First-principles data

According to DFT-PBEsol, a neutral Sn-on-Cu antisite (site 1 of 4) in PdAu2Cu4Sn5 in P3m1 (36-atom cell, from the pure elements) (remark: doubtful) has a formation energy of 1.01 eV.
At the HISS level, a (11-20) film of InAl2NAs2 (about 8 Å thick (on the ordered crystal's own axes)) shows a theoretical smallest direct gap of 2.006 eV.